DFT results

clean W(110) surface, HfI4 adsorbed on a full inhibitor layer of pyridine (bound by pyridine → C5H4N* + ½ H2; 4.7 per nm²), less one molecule per cell,, simulation cell cross-section 1.48 nm² / r2SCAN+rVV10 (remark: not checked against measurements; it binds more strongly between the inhibitors) / adsorption energy for molecular (undissociated) adsorption, negative if favorable: -1.22 eV
amorphous HfO2 with 6.7 OH per nm², (cyclopentadienyl)tris(dimethylamido)hafnium adsorbed on a full inhibitor layer of benzenethiol (bound by PhSH + OH* → C6H5S* + H2O; 4.2 per nm²), less one molecule per cell,, 1.19 nm² cell / HSE06-D3(BJ)//r2SCAN+rVV10 (remark: not checked against measurements; one patch of a glass that a learned potential made) / adsorption energy for molecular (undissociated) adsorption, negative if favorable: -0.96 eV